Calculated properties

| Formula | Case | Functional | Result |
|---|---|---|---|
| reactant complex of the gas-phase ligand exchange MoHCp(CO)3 + AlCl3 → MoCpCl(CO)3 + AlHCl2 | S = 0 | ωB97X-D3(BJ) | r_Al–H (bond formed during the reaction) 1.74 angstrom; MBO of the Al–H bond that forms in the reaction 0.30 |
| abstraction reaction AlH(CH₃)₂ + Br → Al(CH₃)₂ + HBr in the gas phase | - | ωB97X-D3(BJ) | length of the first reactant's aluminum–hydrogen bond undergoing reaction 1.59 angstrom; MBO of the reacting Al–H bond in reactant 1 0.94; Hirshfeld partial charge on the Al atom of the first reactant 0.55 e |